Computed values

When a complex of substitutional Ca on the Zn site and a Zn vacancy in zinc oxide (in the lowest form on its migration path) is calculated with PBEsol (remark: a rival form or path lies close; not checked against measurements), the min eig(P_ij), elastic dipole tensor, q = -2, E_F − E_VBM = 0 (positive for expansion) is -1.4 eV, the intermediate principal component of the defect elastic dipole in charge state -2, Fermi energy at the valence-band maximum, positive for a defect that expands the host is 8.1 eV and the largest principal value of the elastic dipole tensor in charge state -2 with the Fermi level at the VBM (positive for lattice expansion) is 8.2 eV.